amorphous SiO2 with 4.1×10¹⁴ OH/cm², reaction C4H12NSi* + H2 → C4H13NSi + H* at a full inhibitor layer of bis(dimethylamino)dimethylsilane (bound by SiMe2(NMe2)2 + H* → SiC4H12N* + C2H7N; 2.1 per nm²), 1.45 nm² cell by r2SCAN+rVV10 (remark: this method missed its lab check on layers' densities and losses; one patch of a glass that a learned potential made; the slab has a lower form) -> activation barrier from the adsorbed state 2.57 eV, E_TS − E(separated reactants) 2.50 eV, adsorbed-product state energy with respect to the isolated reactants 1.02 eV, reaction energy including product desorption, relative to the separated reactants 1.69 eV, energy of desorption of the volatile product 0.67 eV
Si(100)-(2×1) with two H per dimer, one on each dimer atom, reaction Mo(CO)6 → Mo(CO)5* + CO, 1.18 nm² cell by rev-vdW-DF2//r2SCAN+rVV10 (remark: r2SCAN+rVV10 missed its lab check on barriers) -> activation barrier from the adsorbed state 1.41 eV, E_TS − E(separated reactants) 1.05 eV